r²SCAN+rVV10 predicts that Ba₆Cl₂HN₃ (space group No. 164) has an electron density-of-states effective mass of 1.5 m_0, an effective density of states for electrons at room temperature of 4.8e+19 cm⁻³, an energy offset of the second conduction band from the first of 0.05 eV, an effective mass of holes of 2.4 m_0, a hole DOS mass mdh of 5.5 m_0 and a valence-band effective DOS at room temperature of 3.3e+20 cm⁻³.

r2SCAN meta-GGA predicts that Zn4B2S6O25 (space group P-3) has an electron density-of-states effective mass of 0.59 m_0, an effective density of states for electrons at room temperature of 1.1e+19 cm⁻³, an energy offset of the second conduction band from the first of 1.19 eV, an effective mass of holes of 12 m_0, a hole DOS mass mdh of 15 m_0 and a valence-band effective DOS at room temperature of 1.5e+21 cm⁻³.

r²SCAN+rVV10 predicts that C₁₃H₈Br₂ClNO (space group No. 2) has an electron density-of-states effective mass of 7.6 m_0, an effective density of states for electrons at room temperature of 5.3e+20 cm⁻³, an energy offset of the second conduction band from the first of 0.17 eV, an effective mass of holes of 7.3 m_0, a hole DOS mass mdh of 7.5 m_0 and a valence-band effective DOS at room temperature of 5.1e+20 cm⁻³.

r²SCAN+rVV10 gives Br₅Ca₅Ga (space group No. 12) an electron density-of-states effective mass of 0.56 m_0, an effective density of states for electrons at room temperature of 1.1e+19 cm⁻³, an energy offset of the second conduction band from the first of 0.07 eV, an effective mass of holes of 1.5 m_0, a hole DOS mass mdh of 2.7 m_0 and a valence-band effective DOS at room temperature of 1.1e+20 cm⁻³.

r2SCAN meta-GGA gives Au₂Cs₄O (space group No. 12) an electron density-of-states effective mass of 0.56 m_0, an effective density of states for electrons at room temperature of 1e+19 cm⁻³, an energy offset of the second conduction band from the first of 0.82 eV, an effective mass of holes of 5.1 m_0, a hole DOS mass mdh of 9.5 m_0 and a valence-band effective DOS at room temperature of 7.3e+20 cm⁻³.

r²SCAN+rVV10 gives GeRbSe₃Y (space group No. 11) an electron density-of-states effective mass of 1.2 m_0, an effective density of states for electrons at room temperature of 3.4e+19 cm⁻³, an energy offset of the second conduction band from the first of 0.82 eV, an effective mass of holes of 0.93 m_0, a hole DOS mass mdh of 3.6 m_0 and a valence-band effective DOS at room temperature of 1.7e+20 cm⁻³.

r2SCAN meta-GGA gives Ac₂HgO₄ (space group No. 12) an electron density-of-states effective mass of 0.96 m_0, an effective density of states for electrons at room temperature of 2.4e+19 cm⁻³, an energy offset of the second conduction band from the first of 1.23 eV, an effective mass of holes of 7.7 m_0, a hole DOS mass mdh of 11 m_0 and a valence-band effective DOS at room temperature of 9.7e+20 cm⁻³.

r2SCAN meta-GGA gives YbMgNiH4 (space group P213) an electron density-of-states effective mass of 5.5 m_0, an effective density of states for electrons at room temperature of 3.3e+20 cm⁻³, an energy offset of the second conduction band from the first of 0.00 eV and an energy offset between the first and second valence bands of 0.00 eV.

r²SCAN+rVV10 gives MnSe₆Sn₅ (space group No. 12) an electron density-of-states effective mass of 0.35 m_0, an effective density of states for electrons at room temperature of 5.2e+18 cm⁻³, a splitting between the lowest CB and the next like-spin CB of 0.57 eV, an effective mass of holes of 0.25 m_0, a hole DOS mass mdh of 0.36 m_0 and a valence-band effective DOS at room temperature of 5.5e+18 cm⁻³.

r²SCAN+rVV10 gives C₅H₁₁Cl₃GaN (space group No. 2) an electron density-of-states effective mass of 1.2 m_0, an effective density of states for electrons at room temperature of 3.2e+19 cm⁻³, an energy offset of the second conduction band from the first of 0.30 eV, an effective mass of holes of 6.0 m_0, a hole DOS mass mdh of 9.0 m_0 and a valence-band effective DOS at room temperature of 6.7e+20 cm⁻³.

r²SCAN+rVV10 gives Cl₂GeO (space group No. 52) an electron density-of-states effective mass of 0.70 m_0, an effective density of states for electrons at room temperature of 1.5e+19 cm⁻³, an energy offset of the second conduction band from the first of 0.19 eV, an effective mass of holes of 11 m_0, a hole DOS mass mdh of 18 m_0 and a valence-band effective DOS at room temperature of 1.9e+21 cm⁻³.

r2SCAN meta-GGA predicts that Hf₂LiN₄Y (space group No. 63) has an electron density-of-states effective mass of 0.49 m_0, an effective density of states for electrons at room temperature of 8.6e+18 cm⁻³, an energy offset of the second conduction band from the first of 0.59 eV, an effective mass of holes of 0.96 m_0, a hole DOS mass mdh of 1.4 m_0 and a valence-band effective DOS at room temperature of 4.3e+19 cm⁻³.